First-principles data

clean W(110) surface, reaction [C6H6N]* + Si(OH)(OtBu)3 → OH* + [C6H6N]Si(OtBu)3* (Si(OH)(OtBu)3 = tris(tert-butoxy)(hydroxy)silane) at a full inhibitor layer of aniline (bound by aniline → C6H6N* + ½ H2; 2.7 per nm²), supercell area of 1.48 nm²
functional: r²SCAN+rVV10
remark: an unconfirmed saddle
Bader charge of the reacting W atom at the transition state: 0.19 e
Bader charge of the reacting N atom at the transition state: -1.28 e
Bader charge of the reacting Si atom at the transition state: 3.31 e
Bader charge of the reacting O atom at the transition state: -1.39 e